First-principles data

r2SCAN ΔSCF gives a Hf atom (bonded to 5 O at 1.99 to 2.25 Å and 1 Cl at 2.52 Å; bonded to the added Cl; 3.5 Å into the monoclinic HfO2(001) from the electrode's outer plane) at Cl on O's site (2.2 Å into the monoclinic HfO2(001) from the electrode's outer plane) in a stack of monoclinic HfO2(001) film with TaN(001) top and bottom electrodes (remark: atoms' shifts narrowly missed their lab check; one small model of the interface; the stack has a lower, rebuilt form; a final state screened by an electron from the metal, up to 1 eV under the poorly screened one; the oxide's binding energies are probably too high) a Hf 4f binding energy relative to gas-phase HfF4 (solid referenced to the Fermi level, gas to the vacuum level) of -8.42 eV.